a-InGaZnO4 at a low density of 5.53 g/cm³, O atom (bonded to 1 In, 1 Ga and 1 Zn; 2.71 Å from the defect) at an O vacancy holding one H (charge +1; as H on metal; the missing O was bonded to 1 Ga and 2 Zn; nearest metals Zn at 2.1 Å, Ga at 2.2 Å, Zn at 2.5 Å, Zn at 3.3 Å and Ga at 3.8 Å)
functional: HSE06 on r2SCAN geometries
remark: such values missed their lab check; a learned potential made the glass; includes a lasting rearrangement of the glass
quadrupole coupling C_Q of ¹⁷O: 5.74 MHz

amorphous Ga2O3, O atom (bonded to 3 Ga at 1.85 to 1.99 Å), defect-free, quenched sample 4
functional: HSE06 on r2SCAN geometries
remark: such values missed their lab check; a learned potential made the glass
quadrupole coupling C_Q of ¹⁷O: 5.67 MHz

amorphous In-Ga-Zn oxide (In:Ga:Zn = 1:3:6), O atom (bonded to 1 In and 3 Zn; 3.30 Å from the defect) at an O vacancy (charge 0; the missing O was bonded to 2 Ga and 1 Zn; nearest metals Ga at 1.3 Å, Ga at 1.7 Å, Zn at 2.3 Å, Ga at 3.1 Å and Zn at 3.1 Å)
functional: LAK on r2SCAN geometries
remark: such values missed their lab check; a learned potential made the glass
quadrupole coupling C_Q of ¹⁷O: 1.57 MHz

amorphous In-Ga-Zn oxide (In:Ga:Zn = 5:1:3), O atom (neighbours Ga at 1.83 Å (which has 5 O), In at 2.10 Å (5 O), In at 2.16 Å (4 O); 3.34 Å from the defect) at an O vacancy (charge 0; the missing O was bonded to 3 In and 1 Zn; nearest metals In at 1.7 Å, In at 1.8 Å, In at 2.7 Å, Zn at 2.7 Å and In at 3.6 Å)
functional: r2SCAN meta-GGA
remark: such values missed their lab check; a learned potential made the glass; the sign means little, as η is near 1
quadrupole coupling C_Q of ¹⁷O: 4.33 MHz
field-gradient asymmetry η: 0.85